Computed values

Calculations on FeSi-type RuSi (temperature: 600) with a constant relaxation time in r2SCAN with spin-orbit coupling yield a Seebeck coefficient without doping at 600 K of -68 μV/K.
With Boltzmann transport at a constant relaxation time (r2SCAN's bands fitted to HSE06's, with spin-orbit coupling), we obtain for HgAs<sub>2</sub> [No. 194] a Seebeck coefficient without doping at 600 K of -56 μV/K, a conductivity mass with 10²¹ electrons per cm³ at 600 K of 0.25 mₑ, a Seebeck coefficient with 10²¹ electrons per cm³ at 600 K from the bands alone of -60 μV/K, a conductivity mass with 10²¹ holes per cm³ at 600 K of 0.38 mₑ, a Seebeck coefficient with 10²¹ holes per cm³ at 600 K from the bands alone of 21.1 μV/K and a complexity factor with 10²¹ electrons per cm³ at 600 K of 9.2.
Calculations on Y<sub>2</sub>CSe [No. 166] (temperature: 600, bands: hse06) with Boltzmann transport at a constant relaxation time (r2SCAN's bands fitted to HSE06's, with spin-orbit coupling) yield a Seebeck coefficient without doping at 600 K of -149 μV/K.
With Boltzmann transport at a constant relaxation time (r2SCAN's bands fitted to HSE06's, without spin-orbit coupling), we obtain for Pb<sub>2</sub>Sb<sub>2</sub>Te<sub>4</sub>S [No. 164] (temperature: 600, bands: hse06) a Seebeck coefficient without doping at 600 K of -64 μV/K.